Computed values

(112̄0) AuSn₂Sb surface (space group No. 160), 6.2 Å film
functional: PBEsol+D3(BJ)
work function: 4.22 eV

Fe₂AgS₃, (001)-cut slab, about 11 Å thick, with Se for the outermost S
functional: GGA-PBEsol
remark: doubtful
work function: 5.08 eV

Nb6NiCu (space group I4/mmm), (100) surface, 9.3 Å film
functional: GGA-PBEsol
work function: 4.49 eV

Hf6AuAs2 (space group P-62m), (10-10) surface, 19.3 Å film
functional: SOGGA
work function: 3.93 eV

(101) Y₃RuAu₂ surface (space group No. 123), 9.9 Å film
functional: r2SCAN meta-GGA
work function: 3.23 eV

(101̄0) NiIn₆Bi₂ surface (space group No. 189), 20.6 Å film
functional: DFT-LDA
work function: 4.23 eV

(100) Ta₃Ge₂ surface (space group No. 127), 6.8 Å film
functional: r2SCAN+SOC
work function: 4.48 eV

(100) CaMgZn₂Al surface (space group No. 119), 8.4 Å film
functional: DFT-LDA
work function: 3.65 eV

(111) Pd₆Zn₂B surface (space group No. 225), 9.1 Å film
functional: GGA-PBEsol
work function: 4.89 eV

(010) YNbN₂ surface (space group No. 62), 8.1 Å film
functional: GGA-PBEsol
work function: 3.40 eV

(010) MoCS surface (space group No. 36), 5.0 Å film
functional: GGA-PBEsol
work function: 4.67 eV

(101̄0) UPtAl surface (space group No. 189), 11.9 Å film
functional: GGA-PBEsol
work function: 3.14 eV